First-principles data

r2SCAN-D4//ωB97X-D3(BJ) run on Rh(CH2CHCH2)(CO)2 + HI → RhH(CH2CHCH2)I(CO)2 (gas phase, oxidative addition) (remark: the same calculation in ωB97M-V missed its lab check on activation energies; part of the path wasn't followed, so the barrier may be higher) finished: enthalpy barrier at 298 K with respect to the free reactants on the singlet potential energy surface = -20.6 kJ mol⁻¹
DFT (LDA) run on polar orthorhombic (Pca21) Hf0.5Zr0.5O2 with La on 3.12% of the cation sites and F on 1.56% of the anion sites, fully relaxed, single Zr16Hf15LaO63F SQS (remark: not checked against measurements) finished: ε∞ (mean) = 5.29
ωB97X-D3(BJ) run on gaseous SiH(NMe2)⁺, doublet, cation of: (dimethylamido)hydridosilicon finished: centre-to-ligand Si–H distance = 1.491 Å, R_Si–N = 1.638 Å, angle H-Si-N = 117 °
r2SCAN-D4//ωB97X-D3(BJ) run on gas-phase dissociative electron attachment e⁻ + AlMe2(PH3) → AlMe(PH3) + CH3⁻ (remark: not checked against measurements) finished: thermochemical threshold at 0 K = 2.50 eV
rev-vdW-DF2 run on hydroxylated α-Al2O3(0001) surface with 15.3 bridging OH groups per nm², band of the O-H stretch of OH bonded to two Al (one mode per cell) at the reacting site before the step O-H* + O-MoF5* → (O)2MoF4* + HF (earlier: MoF6 binds at O-H and loses F as HF), 1.4 nm² supercell finished: average interatomic distance in the bonds that stretch = 0.968 Å
optB88-vdW//rev-vdW-DF2 run on surface step MoOF4* + Si* → MoOF3* + SiF* on the (110) face of molybdenum (remark: the same calculation in rev-vdW-DF2 missed its lab check; the saddle is mainly another motion than the bond's breaking) finished: energy barrier measured from the isolated adsorbed reactants = 0.45 eV
DFT (r2SCAN) run on Si, carbon–tin defect pair (C_i–Sn_Si), lowest-energy configuration for each charge state finished: V_rel (q = +1, EF = VBM) = 20.6 Å³, V_rel (q = +1, EF = CBM) = 17.8 Å³, lower bound over defect orientations of the formation energy change per unit tensile biaxial strain in the (001) plane, charge +1, Fermi level at VBM = -236 meV/%, maximum dE_f/dε over defect orientations for biaxial tensile strain in the (001) plane, q = +1, EF at the VBM = -1 meV/%, dE_f/dε for uniaxial stress ∥ [110] (ε > 0 in tension, q = +1, EF = E_VBM, min. over orientations) = -146 meV/%, maximum strain derivative of the defect formation energy over orientations, uniaxial tension along [110], charge state +1, Fermi level at the VBM = 59 meV/%
r2SCAN+rVV10 run on m-HfO2 (P21/c), lattice-matched to the polar phase's (111) plane under 0% biaxial strain, in its own preferred orientation by energy (remark: the monoclinic phase is strongly distorted) finished: cell volume divided by the number of cation sites = 34.93 Å³, mean of the two in-plane normal stresses (positive in tension) = 2.8 GPa